We ran ωB97X-D3(BJ) on gaseous InMe3(py) (name: trimethyl(pyridine)indium) and found that its Hirshfeld charge on In is 0.48 e, its Hirshfeld charge on each CH3 ligand is -0.24 e and its Hirshfeld charge on the pyridine ligand is 0.25 e.
We ran ωB97M-V/SMD//B3LYP-D4 on the aqueous cleavage of the Si-O bond of Si(OSiH3)(OH)2-OSiH3 (a cluster model of SiO2) by water (3 further explicit waters, in pure water, associative path) (remark: this method missed its lab check; the change with temperature is unreliable) and found that its maximum Gibbs energy rise from the reactants or any minimum to a later transition state at 80 °C is 101.6 kJ mol⁻¹, its log10 of the Eyring rate constant per bond (s⁻¹) in pure water at 80 °C is -2.2, its maximum Gibbs energy rise from the reactants or any minimum to a later transition state at 160 °C is 118.0 kJ mol⁻¹ and its log10 of the Eyring rate constant per bond (s⁻¹) in pure water at 160 °C is -1.3.
When CCCHCHO_ads on copper (111) is calculated with rev-vdW-DF2, the shortest interfacial C–Cu bond, adsorbate C to surface Cu is 1.93 Å, the shortest interfacial O–Cu bond, adsorbate O to surface Cu is 2.07 Å, the longest intra-adsorbate C-C bond length is 1.39 Å, the longest intra-adsorbate C-H bond length is 1.10 Å and the internal C-O bond length of the adsorbate is 1.31 Å.
We ran r2SCAN+rVV10 on a surface O atom (bonded to 3 Al, and to Ta of the adsorbate; 1.7 Å below the adsorbate-free surface's top heavy atom) beside intact adsorbed TaF5 on amorphous Al2O3 with 7.2 OH groups/nm² (adsorption density 0.90 nm⁻²) (remark: one small patch, and a learned potential made the glass; the surface is metastable, as it has a lower form; a bond of the surface opens) and found that its smallest bond length d(O–Al) is 1.87 Å, its maximum O–Al bond length is 2.02 Å and its surface–adsorbate O–Ta bond length is 2.21 Å.
We ran PBEsol on HSE06 geometries on the mean line of the regular O atoms inside the amorphous Al2O3 in a stack of Al2O3 on the In-terminated InP(001) surface (remark: one small model of the interface) and found that its atom-to-atom standard deviation σ of the O 1s chemical shift (initial state) is 0.36 eV.
We ran r2SCAN-D4//ωB97X-D3(BJ) on gaseous BH2(OMe) (name: methoxyborane) (remark: not checked against measurements) and found that its vertical ionisation energy (VIE) is 10.96 eV and its adiabatic IP is 9.92 eV.
When Ge on Mg's site in MgO [Fm-3m] (charge 0, atom: Ge with 6 O at 2.23 to 2.24 Å, part of the defect) is calculated with r2SCAN, the ground-state Bader charge of Ge is 1.22 e.
We ran optB88-vdW//rev-vdW-DF2 on the reaction CH3CHNHCH3* → CH3CNHCH3* + H* on Ir(111) (remark: not checked against measurements) and found that its ΔE_r (each adsorbed species calculated separately) is -0.16 eV.
We ran r2SCAN on the 14 non-hydroxyl O atoms (those within 4 Å of the defect) at interstitial H (charge -1; as a hydroxyl; nearest metals Ga at 2.2 Å, Zn at 2.2 Å, Ga at 2.5 Å, Zn at 2.6 Å and In at 3.1 Å) in amorphous In-Ga-Zn oxide (In:Ga:Zn = 4:2:3) (remark: not checked against measurements; a learned potential made the glass; metals trap two of the electrons, and in HSE06 such forms are almost never as stable as charge +1; includes a lasting rearrangement of the glass; without the cell's charged background, about 0.2 eV higher per unit of positive charge) and found that its mean initial-state chemical shift in O 1s binding energy with respect to the same sites in the defect-free host is -0.21 eV.
We ran r2SCAN on W on the Ru site at the Σ3 (112)[1-10] symmetric tilt grain boundary of CsCl-type RuAl (solute coverage of 1.15 nm⁻²) (remark: not checked against measurements) and found that its E_seg (best site, relative to the matching site in bulk RuAl, negative if bound) is -0.70 eV.
We ran HSE06 on Cu at a substitutional site (Cu(C)) in cubic diamond (carbon) (μ_i = μ_i(pure element) for every species) (remark: not checked against measurements) and found that its formation energy with the Fermi level at midgap is 9.63 eV, its equilibrium charge state for a mid-gap Fermi level is 0.00 e, its charge-state +1 formation energy (E_F at the VB maximum) is 8.85 eV, its charge-state 0 formation energy (E_F at the VB maximum) is 9.63 eV, its charge-state -1 formation energy (E_F at the VB maximum) is 12.38 eV and its charge-state -2 formation energy (E_F at the VB maximum) is 16.37 eV.
We ran HSE06 on LaCu2Sn2 [P4/nmm] (at the r2SCAN equilibrium geometry) and found that its ballistic-limit conductance per cross-sectional area, current crossing the (001) plane is 0.307 ×10¹⁵ S/m², its ballistic-limit conductance per cross-sectional area, current crossing the (100) plane is 0.464 ×10¹⁵ S/m², its ballistic-limit conductance per cross-sectional area, current crossing the (110) plane is 0.442 ×10¹⁵ S/m², its ballistic-limit conductance per cross-sectional area, current crossing the (101) plane is 0.451 ×10¹⁵ S/m² and its ballistic-limit conductance per cross-sectional area, current crossing the (111) plane is 0.435 ×10¹⁵ S/m².
We ran r2SCAN on a Zn atom (bonded to 4 O; 3.70 Å from the defect) at interstitial H (charge -1; as a hydroxyl; nearest metals In at 2.6 Å, Zn at 2.6 Å, Ga at 3.0 Å, Ga at 3.0 Å and Ga at 3.1 Å) in a-InGaZnO4 (low density, 5.24 g/cc) (remark: not checked against measurements; a learned potential made the glass; metals trap two of the electrons, and in HSE06 such forms are almost never as stable as charge +1; without the cell's charged background, about 0.2 eV higher per unit of positive charge; with the core hole its sign may differ) and found that its initial-state chemical shift of the Zn 1s binding energy from its mean in the defect-free film is -0.25 eV and its initial-state Zn 1s core-level shift (CLS) from the same atom's binding energy in the pristine structure is 0.14 eV.
We ran PBE0-D3(BJ)/SMD//B3LYP-D4 on the Si(NH2)3-NHSiF3 + H2O reaction in aqueous solution (Si–N cleavage, silicon nitride cluster model) (alt. to lowest path found, associative mechanism, pure H₂O, 3 additional explicit H₂O) (remark: this method missed its lab check; ωB97M-V's Si-N barriers are far below those from measured etch rates) and found that its maximum Gibbs energy rise from the reactants or any minimum to a later transition state at 25 °C is 89.9 kJ mol⁻¹.
We ran scalar-relativistic Hartree-Fock on a single gas-phase pair of neutral Nb and Ta atoms (zero of energy at infinitely separated atoms, lowest electronic state obtained) (remark: not checked against measurements) and found that its pair interaction energy at an interatomic distance of 0.35 Å is 10051.0 eV, its pair interaction energy at an interatomic distance of 0.4 Å is 6894.7 eV, its pair interaction energy at an interatomic distance of 0.45 Å is 4837.2 eV, its pair interaction energy at an interatomic distance of 0.5 Å is 3406.8 eV, its pair interaction energy at an interatomic distance of 0.6 Å is 1786.3 eV and its pair interaction energy at an interatomic distance of 0.7 Å is 1016.0 eV.
We ran DD-PBE0 on the nitrogen-on-oxygen substitutional defect in amorphous indium-gallium-zinc oxide (In:Ga:Zn molar ratio of 2:1:3) (at the oxygen site bound to zinc at 1.85 and 2.10 Å and to indium at 2.15 Å before defect formation) (remark: a learned potential made the glass; not checked against measurements, and a related check on crystals missed; a single hole may be bound too weakly; one site in one model) and found that its E_c − ε(1+/0) is 0.62 eV, its E_c − ε(0/1−) is 1.07 eV, its ε(1+/0) − E_v is 2.19 eV and its ε(0/1−) − E_v is 1.74 eV.